Relaxed structures from a DFT study of Se on P's site next to interstitial H in InP (F-43m)

They can include metastable forms and reference structures, such as a clean host or a free molecule. Learned potentials proposed many of the starting structures, and made any amorphous part.

A periodic cell (HIn128P127Se), relaxed in DD-r2SCAN (10.3% exact exchange):
257
Lattice="-11.784 11.784 11.784 11.784 -11.784 11.784 11.784 11.784 -11.784" pbc="T T T"
In 11.782 11.782 -11.783
In 8.838 11.782 -8.839
P 7.366 7.405 -7.363
P 13.269 7.381 -7.367
P 10.319 10.317 -7.367
P 7.364 13.254 -7.365
In 11.807 5.918 -5.881
In 8.835 8.859 -5.894
In 5.89 11.782 -5.892
In 8.836 14.727 -5.893
P 13.27 4.422 -4.418
P 10.31 7.374 -4.419
P 7.362 10.317 -4.41
P 4.419 13.256 -4.419
P 10.309 13.256 -4.42
P 7.324 4.459 -4.314
In 5.882 8.831 -2.955
In 5.866 2.935 -2.922
In 17.682 2.949 -2.945
In 11.838 2.99 -2.891
In 8.848 5.917 -2.922
In 14.74 5.899 -2.937
In 11.783 8.843 -2.946
In 2.946 11.782 -2.947
In 8.836 11.786 -2.942
In 5.893 14.728 -2.949
In 2.943 17.676 -2.945
P 1.47 1.472 -1.471
P 7.361 1.472 -1.459
P 19.151 1.475 -1.474
P 4.402 4.421 -1.46
P 10.311 4.422 -1.459
P 16.206 4.418 -1.47
P 1.473 7.364 -1.474
P 7.362 7.381 -1.46
P 13.257 7.367 -1.472
P 4.419 10.31 -1.474
P 10.311 10.314 -1.471
P 1.475 13.256 -1.476
P 7.364 13.259 -1.47
P 4.424 16.204 -1.479
P 1.471 19.148 -1.472
In 5.885 -0.009 0.011
In 11.784 -0.001 0.016
In 17.679 0.002 -0.002
In 2.934 2.947 0.007
In 8.839 2.945 0.013
In 14.737 2.949 0.008
In 0 5.892 -0.002
In 5.89 5.893 -0.003
In 11.792 5.899 0.011
In 2.946 8.837 -0.004
In 8.836 8.849 0.007
In 5.891 11.783 -0.002
In 2.952 14.731 -0.011
In 5.89 17.673 0.003
In 2.941 20.621 0.001
P 1.471 -1.474 1.474
P 7.365 -1.476 1.477
P 13.259 -1.476 1.476
P 19.149 -1.468 1.466
P -1.474 1.472 1.473
P 4.416 1.475 1.474
P 10.311 1.472 1.481
P 16.204 1.471 1.475
P 1.466 4.421 1.479
P 7.363 4.421 1.474
P 13.259 4.418 1.477
P 4.418 7.365 1.473
P 10.309 7.367 1.474
P 1.473 10.31 1.471
P 7.363 10.317 1.479
P 4.419 13.258 1.471
P 1.485 16.205 1.457
In 5.89 -2.949 2.949
In 17.675 -2.933 2.945
In 2.943 -0.001 2.946
In -0.004 2.944 2.948
In 5.891 2.945 2.947
In 17.677 2.945 2.948
In -2.946 5.891 2.945
In 2.949 5.889 2.945
In 8.838 5.893 2.947
In 14.733 5.893 2.949
In 0.008 8.827 2.939
In 5.894 8.835 2.945
In 11.784 8.84 2.946
In 2.956 11.775 2.939
In 8.839 11.787 2.948
In 0.023 14.719 2.921
In 5.892 14.729 2.945
In 2.942 17.677 2.945
In -0.01 20.615 2.936
In 11.781 -2.944 2.95
In 8.835 -0.001 2.953
In 14.727 0.002 2.95
In 11.784 2.949 2.953
P 7.365 -4.421 4.419
P 13.252 -4.412 4.42
P 4.424 -1.467 4.418
P 10.308 -1.472 4.421
P 16.195 -1.468 4.42
P 1.475 1.475 4.419
P 7.364 1.476 4.42
P 13.255 1.475 4.421
P -1.477 4.418 4.419
P 4.42 4.419 4.42
P 10.307 4.419 4.42
P 16.204 4.418 4.419
P 1.475 7.361 4.42
P 7.364 7.363 4.42
P 13.25 7.359 4.418
P -1.473 10.297 4.416
P 4.423 10.308 4.42
P 10.308 10.309 4.419
P 1.486 13.256 4.416
P 7.365 13.26 4.419
P -1.369 16.243 4.379
P 4.419 16.205 4.417
In -3.36 15.144 5.478
In 0.054 11.73 5.848
In 5.892 -5.891 5.893
In 11.786 -5.891 5.892
In 2.952 -2.935 5.891
In 8.837 -2.948 5.893
In 14.728 -2.945 5.898
In 0.003 0.002 5.891
In 5.893 0.003 5.894
In 11.781 0.002 5.894
In 2.947 2.945 5.892
In 8.836 2.947 5.896
In 14.731 2.946 5.893
In -5.893 5.891 5.893
In 0.001 5.886 5.889
In 5.893 5.89 5.893
In 11.78 5.89 5.894
In -2.945 8.825 5.894
In 2.953 8.83 5.889
In 8.838 8.836 5.892
In 14.718 8.831 5.891
In 5.898 11.783 5.889
In 11.781 11.78 5.891
In 2.958 14.729 5.894
P 16.204 -4.42 7.35
Se -1.53 13.313 7.309
P 13.25 -7.363 7.374
P 4.419 -4.416 7.364
P 10.311 -4.419 7.365
P 1.475 -1.47 7.366
P 7.364 -1.475 7.363
P 13.253 -1.469 7.365
P 4.419 1.473 7.366
P 10.309 1.474 7.366
P -4.42 4.418 7.362
P 1.471 4.417 7.363
P 7.364 4.419 7.368
P 13.259 4.419 7.363
P -1.473 7.357 7.366
P 4.42 7.364 7.367
P 10.31 7.365 7.366
P 16.2 7.364 7.364
P -4.423 10.297 7.366
P 1.482 10.302 7.379
P 7.367 10.312 7.363
P 13.254 10.309 7.366
P 4.426 13.256 7.366
In 11.781 -8.837 8.842
In 8.839 -5.894 8.835
In 14.736 -5.882 8.829
In 5.891 -2.944 8.839
In 11.785 -2.946 8.837
In 2.946 0.001 8.84
In 8.837 -0.004 8.836
In -0.003 2.944 8.836
In 5.89 2.946 8.841
In 11.787 2.947 8.836
In -2.949 5.886 8.839
In 2.943 5.888 8.836
In 8.838 5.893 8.841
In -5.899 8.827 8.847
In 0 8.822 8.839
In 5.895 8.84 8.836
In 11.782 8.838 8.84
In 2.961 11.783 8.839
In 8.84 11.786 8.836
In -2.991 11.73 8.892
P 10.308 -7.365 10.313
P 7.363 -4.425 10.305
P 4.419 -1.472 10.312
P 10.311 -1.475 10.308
P 1.469 1.474 10.308
P 7.362 1.465 10.305
P -1.476 4.417 10.31
P 4.412 4.418 10.306
P 10.319 4.421 10.305
P -4.419 7.361 10.314
P 1.475 7.362 10.314
P 7.365 7.372 10.306
P -7.368 10.31 10.312
P -1.46 10.302 10.321
P 4.421 10.308 10.314
P 10.31 10.315 10.308
P 1.482 13.244 10.321
In 8.838 -8.838 11.786
In 5.894 -5.891 11.787
In 8.836 -2.952 11.773
In 2.946 -2.942 11.785
In 0.001 0.001 11.784
In 5.882 0.009 11.791
In 11.783 0 11.779
In -2.947 2.945 11.786
In 2.944 2.94 11.783
In 8.835 2.948 11.764
In -0.003 5.888 11.782
In 5.891 5.893 11.771
In 11.774 5.902 11.791
In -2.95 8.83 11.792
In 2.951 8.832 11.79
In 8.843 8.839 11.783
P 7.362 -1.485 13.241
P 10.31 1.473 13.248
P 7.366 4.417 13.217
P 7.364 -7.366 13.259
P 4.418 -4.419 13.257
P 10.309 -4.42 13.255
P 1.473 -1.472 13.258
P -1.473 1.473 13.257
P 4.42 1.489 13.259
P -4.419 4.419 13.259
P 1.468 4.418 13.25
P -7.366 7.365 13.257
P -1.472 7.364 13.258
P 4.422 7.361 13.261
P 10.295 7.363 13.259
In 5.89 -2.943 14.729
In 2.952 0.009 14.72
In 8.848 -0.024 14.705
In 0.002 2.946 14.729
In -2.945 5.89 14.732
In 2.932 5.893 14.729
In 5.913 2.977 14.752
In 8.807 5.87 14.752
P 7.363 -4.419 16.201
P 4.402 -1.485 16.201
P 7.324 1.368 16.163
P 1.466 1.465 16.201
P -1.471 4.419 16.203
P 4.378 4.417 16.205
H 7.348 4.435 16.187
In 5.913 5.87 17.645
In 5.866 -0.024 17.687
In -2.943 2.947 17.675
In 2.925 2.948 17.674
P -1.473 1.474 19.148
P 4.409 1.473 19.149
P -4.418 4.419 19.146
In 2.94 0 20.622

A periodic cell (HIn128P127Se, charge +2), relaxed in r2SCAN:
257
Lattice="-11.8135 11.8135 11.8135 11.8135 -11.8135 11.8135 11.8135 11.8135 -11.8135" pbc="T T T"
In 11.816 8.86 -8.853
In 8.862 11.819 -8.851
P 7.382 7.385 -7.379
P 10.335 10.335 -7.383
P 7.383 13.292 -7.38
In 5.906 5.907 -5.904
In 11.814 5.906 -5.905
In 17.718 5.903 -5.904
In 8.859 8.861 -5.903
In 14.765 8.851 -5.905
In 5.909 11.813 -5.905
In 11.804 11.809 -5.904
In 8.855 14.768 -5.904
P 7.381 4.432 -4.43
P 13.29 4.43 -4.43
P 4.431 7.382 -4.43
P 10.336 7.382 -4.432
P 16.243 7.381 -4.431
P 7.383 10.337 -4.43
P 13.283 10.329 -4.436
P 4.434 13.289 -4.428
P 10.332 13.289 -4.432
In 11.812 2.956 -2.957
In 17.722 2.958 -2.95
In 8.861 5.907 -2.96
In 14.771 5.903 -2.957
In 5.904 8.862 -2.959
In 11.808 8.855 -2.955
In 2.957 11.816 -2.955
In 8.855 11.813 -2.955
In 5.908 14.769 -2.954
In 2.966 17.726 -2.947
P 13.284 1.485 -1.471
P 19.196 1.483 -1.47
P 4.427 4.428 -1.485
P 10.337 4.433 -1.481
P 16.245 4.431 -1.477
P 7.385 7.386 -1.485
P 13.3 7.388 -1.487
P 4.432 10.339 -1.479
P 10.339 10.342 -1.483
P 1.479 13.288 -1.473
P 7.384 13.292 -1.479
P 4.433 16.243 -1.475
P 1.481 19.194 -1.472
In 0.002 0.005 0.006
In 17.724 0.033 0.031
In 8.87 2.943 -0.018
In 2.945 2.955 -0.019
In 14.773 2.955 -0.002
In 5.908 5.905 -0.027
In 11.834 5.902 -0.025
In 2.942 8.871 -0.017
In 8.858 8.868 -0.019
In 14.766 8.855 0.006
In 5.904 11.822 -0.009
In 11.808 11.81 0.006
In 2.957 14.77 -0.001
In 8.854 14.765 0.004
In 0.016 17.726 0.019
P 4.408 1.442 1.44
P 10.371 7.405 1.44
P 13.282 -1.469 1.49
P 19.193 -1.469 1.487
P -1.478 1.477 1.478
P 10.336 1.477 1.476
P 16.238 1.494 1.495
P 1.466 4.422 1.466
P 7.385 4.428 1.461
P 13.298 4.437 1.471
P 4.431 7.382 1.453
P 1.475 10.338 1.475
P 7.391 10.347 1.466
P -1.476 13.289 1.48
P 4.432 13.293 1.475
P 1.48 16.239 1.482
P 7.381 16.243 1.479
P -1.476 19.195 1.483
P 4.429 19.193 1.477
P 1.473 22.147 1.477
In 8.871 -0.027 2.931
In 5.914 2.887 2.865
In 11.84 2.942 2.931
In 2.922 5.936 2.902
In 8.926 5.899 2.865
In -0.014 8.867 2.942
In 5.877 8.891 2.902
In 2.945 11.827 2.942
In 11.812 -2.958 2.959
In 17.722 -2.949 2.965
In 2.946 -0.011 2.957
In 14.771 0.001 2.959
In -0.01 2.956 2.955
In 17.724 2.963 2.963
In 14.776 5.907 2.952
In 11.824 8.867 2.957
In -2.956 11.814 2.958
In 8.857 11.823 2.955
In -0.001 14.769 2.958
In 5.903 14.771 2.953
In -2.949 17.725 2.969
In 2.955 17.72 2.957
P 7.377 -4.432 4.435
P 13.288 -4.43 4.434
P 4.426 -1.485 4.427
P 10.335 -1.48 4.435
P 16.243 -1.475 4.434
P 1.47 1.474 4.428
P 7.368 1.454 4.41
P 13.293 1.478 4.435
P 4.36 4.338 4.35
P -1.482 4.431 4.43
P 10.359 4.445 4.41
P 16.245 4.436 4.435
P -4.43 7.384 4.431
P 1.465 7.376 4.422
P 13.297 7.387 4.427
P 7.475 7.453 4.35
P -1.477 10.337 4.432
P 4.437 10.348 4.422
P 10.339 10.343 4.428
P -4.43 13.289 4.434
P 1.475 13.29 4.432
P 7.382 13.295 4.43
P -1.476 16.243 4.434
P 4.429 16.243 4.431
P 1.476 19.194 4.43
In 6.176 5.637 5.395
In 9.004 2.809 5.787
In 2.88 8.933 5.847
In 11.813 -5.91 5.908
In 8.864 -2.968 5.905
In 14.772 -2.959 5.906
In 5.914 -0.039 5.904
In 11.839 -0.027 5.9
In 14.781 2.949 5.905
In -5.904 5.909 5.909
In -0.023 5.911 5.906
In 11.852 5.899 5.904
In -2.959 8.863 5.905
In -5.907 11.812 5.909
In -0.018 11.831 5.905
In 5.902 11.835 5.906
In -2.958 14.771 5.907
In 2.95 14.772 5.905
In 2.912 2.916 5.951
In 8.897 8.901 5.951
H 5.097 6.716 6.887
P 7.382 -7.383 7.384
P 13.289 -7.384 7.383
P 10.337 -4.435 7.385
P 7.384 -1.494 7.386
P 13.299 -1.486 7.39
P 4.417 1.437 7.373
P 10.366 1.447 7.408
P -4.431 4.431 7.384
P 1.456 4.43 7.389
Se 7.411 4.401 7.386
P 13.306 4.429 7.386
P -7.381 7.383 7.382
P -1.484 7.385 7.386
P 10.376 7.396 7.373
P -4.431 10.336 7.384
P 1.454 10.359 7.396
P 7.383 10.357 7.389
P -7.383 13.29 7.381
P -1.485 13.298 7.386
P 4.428 13.297 7.386
P 4.226 7.587 7.606
In 11.813 -8.856 8.859
In 8.858 -5.908 8.86
In 14.764 -5.905 8.854
In 5.901 -2.967 8.866
In 11.811 -2.958 8.858
In 2.928 -0.032 8.878
In 8.854 -0.028 8.86
In -0.021 2.941 8.873
In 11.841 2.958 8.86
In -2.959 5.904 8.863
In -5.903 8.856 8.856
In -0.022 8.866 8.863
In 11.845 8.885 8.878
In -8.855 11.818 8.859
In -2.957 11.814 8.856
In 2.946 11.835 8.863
In 8.872 11.834 8.873
In -5.907 14.766 8.853
In 5.778 2.829 8.976
In 2.847 5.87 8.952
In 8.984 6.035 8.976
In 5.943 8.966 8.952
P 10.334 -7.385 10.334
P 7.383 -4.433 10.338
P 13.287 -4.432 10.334
P 4.432 -1.481 10.342
P 10.338 -1.48 10.34
P 1.474 1.476 10.34
P -1.483 4.43 10.343
P -4.432 7.381 10.337
P -7.389 10.326 10.326
P -1.485 10.343 10.342
P 10.337 10.339 10.34
P -4.434 13.289 10.332
P 7.4 1.466 10.352
P 4.416 4.444 10.366
P 10.347 4.413 10.352
P 1.431 7.404 10.384
P 7.369 7.397 10.366
P 4.409 10.382 10.384
In 8.862 -8.854 11.818
In 5.907 -5.909 11.815
In 11.804 -5.904 11.805
In 8.856 -2.957 11.813
In 5.901 -0.016 11.832
In 11.811 0.002 11.813
In 2.931 2.939 11.843
In 8.855 2.957 11.843
In -5.905 5.905 11.815
In -0.033 5.902 11.845
In -8.855 8.86 11.819
In -2.956 8.854 11.811
In 2.945 8.868 11.84
In 8.874 8.882 11.843
In -5.902 11.792 11.789
In 0.001 11.812 11.812
In 5.906 5.907 11.855
P 7.384 -7.382 13.292
P 4.433 -4.43 13.29
P 10.334 -4.432 13.288
P 1.479 -1.473 13.29
P 7.388 -1.481 13.295
P -1.478 1.478 13.292
P 4.432 1.475 13.296
P 1.468 4.433 13.301
P 7.383 4.43 13.309
P -1.494 7.388 13.308
P 4.425 7.388 13.302
P -4.437 10.328 13.284
In 8.855 -5.904 14.766
In 5.906 -2.956 14.77
In 2.953 -0.003 14.774
In 5.901 2.949 14.782
In -0.006 2.951 14.776
In -2.964 5.902 14.777
In 2.949 5.904 14.778
In -5.908 8.85 14.765
P 4.432 -1.477 16.244
P 1.478 1.478 16.244
P -1.479 4.43 16.247
P 4.428 4.431 16.248
In 2.962 -2.952 17.722
In 0.004 0.009 17.723
In -2.955 2.958 17.723
In 2.952 2.954 17.724
P 1.483 -1.47 19.191
P -1.476 1.481 19.195
P 1.471 1.473 22.144

A periodic cell (HIn128P127Se), relaxed in r2SCAN:
257
Lattice="-11.8135 11.8135 11.8135 11.8135 -11.8135 11.8135 11.8135 11.8135 -11.8135" pbc="T T T"
In 11.812 11.811 -11.813
P 13.288 10.336 -10.336
In 8.86 11.811 -8.861
P 7.384 7.425 -7.382
P 13.302 7.4 -7.386
P 10.345 10.343 -7.385
P 7.382 13.288 -7.384
In 11.838 5.932 -5.895
In 8.858 8.881 -5.908
In 5.905 11.811 -5.906
In 8.858 14.763 -5.908
P 13.304 4.433 -4.429
P 10.335 7.392 -4.431
P 7.381 10.343 -4.421
P 4.43 13.289 -4.43
P 10.335 13.289 -4.431
P 7.343 4.47 -4.324
In 17.726 2.956 -2.952
In 5.896 8.853 -2.963
In 11.813 8.865 -2.953
In 2.953 11.811 -2.954
In 5.908 14.765 -2.956
In 2.951 17.721 -2.952
In 5.88 2.942 -2.928
In 11.867 2.998 -2.899
In 8.871 5.932 -2.928
In 14.777 5.914 -2.944
In 8.858 11.816 -2.95
P 1.473 1.476 -1.474
P 7.379 1.476 -1.462
P 19.199 1.479 -1.478
P 4.413 4.433 -1.464
P 10.337 4.433 -1.462
P 16.247 4.429 -1.473
P 1.477 7.383 -1.478
P 7.38 7.4 -1.464
P 13.29 7.386 -1.476
P 4.43 10.336 -1.478
P 10.337 10.339 -1.474
P 1.478 13.289 -1.479
P 7.382 13.292 -1.474
P 4.436 16.245 -1.483
P 1.475 19.196 -1.476
In 5.899 -0.009 0.011
In 11.814 -0.001 0.016
In 17.723 0.003 -0.002
In 2.942 2.955 0.007
In 8.861 2.952 0.013
In 14.774 2.957 0.008
In 0.001 5.907 -0.002
In 5.905 5.908 -0.003
In 11.822 5.914 0.011
In 2.953 8.859 -0.004
In 8.858 8.871 0.007
In 5.906 11.812 -0.002
In 2.959 14.768 -0.011
In 5.905 17.717 0.004
In 2.949 20.673 0.001
P 7.384 -1.48 1.481
P 13.292 -1.479 1.479
P 19.197 -1.472 1.47
P -1.477 1.476 1.477
P 4.427 1.478 1.478
P 10.337 1.476 1.485
P 16.244 1.475 1.478
P 1.47 4.432 1.483
P 7.381 4.432 1.477
P 13.293 4.429 1.481
P 4.429 7.384 1.477
P 10.335 7.386 1.478
P 1.476 10.336 1.475
P 7.381 10.343 1.483
P 4.43 13.292 1.474
P 1.488 16.246 1.461
In 0.008 8.849 2.947
In 2.964 11.804 2.947
In 0.024 14.756 2.928
In -0.011 20.667 2.943
In 5.905 -2.957 2.956
In 11.81 -2.951 2.957
In 17.718 -2.94 2.953
In 2.951 -0.001 2.953
In 8.857 -0.001 2.96
In 14.764 0.003 2.957
In -0.004 2.951 2.956
In 5.905 2.953 2.954
In 11.814 2.956 2.96
In 17.721 2.952 2.955
In -2.953 5.906 2.953
In 2.956 5.904 2.952
In 8.86 5.907 2.954
In 14.77 5.908 2.956
In 5.909 8.857 2.952
In 11.814 8.862 2.953
In 8.861 11.817 2.956
In 5.906 14.766 2.953
In 2.95 17.721 2.952
P 7.383 -4.432 4.43
P 13.285 -4.423 4.431
P 4.436 -1.47 4.429
P 10.334 -1.475 4.433
P 16.236 -1.472 4.431
P 1.478 1.479 4.43
P 7.383 1.48 4.431
P 13.288 1.479 4.433
P -1.48 4.429 4.43
P 4.431 4.43 4.431
P 10.333 4.43 4.431
P 16.244 4.429 4.43
P 1.479 7.379 4.431
P 7.383 7.382 4.431
P 13.283 7.377 4.429
P -1.477 10.322 4.427
P 4.434 10.334 4.431
P 10.334 10.334 4.43
P 1.491 13.289 4.427
P 7.384 13.293 4.43
P 4.43 16.245 4.428
P -1.371 16.283 4.39
In -3.366 15.179 5.495
In 5.907 -5.906 5.907
In 11.815 -5.906 5.907
In 8.859 -2.956 5.908
In 14.766 -2.953 5.913
In 2.959 -2.942 5.905
In 0.003 0.002 5.906
In 5.908 0.003 5.909
In 11.81 0.002 5.909
In 2.955 2.952 5.907
In 8.858 2.955 5.91
In 14.768 2.953 5.908
In -5.908 5.906 5.908
In 0.001 5.9 5.904
In 5.908 5.905 5.908
In 11.81 5.905 5.909
In -2.953 8.847 5.908
In 2.961 8.852 5.903
In 8.86 8.858 5.907
In 14.755 8.854 5.905
In 0.054 11.759 5.863
In 5.913 11.812 5.904
In 11.81 11.81 5.906
In 2.966 14.765 5.908
Se -1.538 13.351 7.323
P 13.283 -7.381 7.392
P 4.43 -4.427 7.382
P 10.337 -4.43 7.383
P 16.245 -4.433 7.367
P 1.478 -1.474 7.384
P 7.382 -1.479 7.381
P 13.286 -1.473 7.383
P 4.43 1.477 7.384
P 10.335 1.478 7.385
P -4.431 4.429 7.381
P 1.475 4.428 7.382
P 7.382 4.431 7.386
P 13.292 4.43 7.381
P -1.477 7.375 7.384
P 4.431 7.382 7.385
P 10.336 7.383 7.384
P 16.24 7.383 7.382
P -4.434 10.322 7.384
P 1.485 10.327 7.397
P 7.385 10.338 7.382
P 13.287 10.335 7.384
P 4.437 13.289 7.384
In 11.81 -8.859 8.864
In 8.861 -5.909 8.857
In 14.773 -5.896 8.85
In 5.906 -2.951 8.862
In 11.815 -2.954 8.859
In 2.953 0.001 8.862
In 8.858 -0.004 8.858
In -0.003 2.951 8.858
In 5.905 2.953 8.863
In 11.816 2.954 8.858
In -2.957 5.9 8.862
In 2.951 5.903 8.858
In 8.86 5.908 8.863
In -5.914 8.849 8.869
In 0 8.844 8.861
In 5.91 8.862 8.858
In 11.812 8.86 8.862
In -2.998 11.759 8.914
In 2.969 11.812 8.861
In 8.862 11.816 8.858
P 10.334 -7.383 10.339
P 7.381 -4.436 10.331
P 4.43 -1.475 10.338
P 10.337 -1.479 10.334
P 1.473 1.477 10.334
P 7.381 1.468 10.331
P -1.479 4.428 10.336
P 4.422 4.429 10.332
P 10.345 4.432 10.331
P -4.43 7.379 10.34
P 1.479 7.381 10.34
P 7.384 7.39 10.332
P -7.386 10.336 10.337
P -1.464 10.327 10.346
P 4.432 10.334 10.34
P 10.335 10.34 10.334
P 1.485 13.277 10.346
In 8.86 -8.86 11.816
In 5.909 -5.905 11.817
In 8.858 -2.96 11.803
In 2.953 -2.949 11.814
In 0.001 0.001 11.814
In 5.896 0.01 11.821
In 11.813 0 11.809
In 2.952 2.947 11.813
In -2.954 2.952 11.816
In 8.858 2.955 11.793
In -0.003 5.903 11.812
In 5.905 5.908 11.8
In 11.803 5.917 11.821
In -2.957 8.852 11.822
In 2.959 8.854 11.82
In 8.866 8.861 11.813
P 7.384 4.429 13.249
P 7.383 -7.384 13.292
P 4.429 -4.43 13.29
P 10.335 -4.431 13.288
P 1.477 -1.475 13.291
P 7.38 -1.489 13.274
P -1.477 1.477 13.291
P 4.432 1.493 13.293
P 10.335 1.477 13.281
P -4.43 4.43 13.292
P 1.471 4.429 13.283
P -7.384 7.384 13.29
P -1.476 7.382 13.292
P 4.433 7.38 13.294
P 10.319 7.381 13.293
In 8.87 -0.025 14.741
In 5.905 -2.95 14.766
In 2.96 0.01 14.757
In 0.002 2.953 14.766
In 5.93 2.986 14.791
In -2.953 5.905 14.769
In 2.939 5.908 14.766
In 8.827 5.883 14.791
P 7.381 -4.43 16.242
P 4.413 -1.489 16.241
P 7.343 1.37 16.204
P 1.47 1.468 16.241
P -1.475 4.431 16.243
P 4.388 4.429 16.245
H 7.369 4.444 16.23
In 5.88 -0.025 17.731
In -2.951 2.955 17.719
In 2.932 2.955 17.719
In 5.93 5.883 17.688
P -1.476 1.478 19.196
P 4.42 1.477 19.196
P -4.429 4.43 19.194
In 2.948 0 20.674
